## α-germanium, substitutional chromium impurity, at the measured lattice, charge -1, spin 3/2, about C3v symmetry, nucleus: Ge with 3 Ge at 2.43 Å and 1 Cr at 2.45 Å, 2.45 Å from the atom with the most spin
DD-PBE0 on HSE06 geometries results
remark: may be spin-contaminated; sensitive to the k-mesh; the isotropic part lacks core polarization
⁷³Ge Fermi contact hyperfine interaction: 11.2 MHz
b(⁷³Ge) (hyperfine tensor with A∥ = a + 2b): 0.55 MHz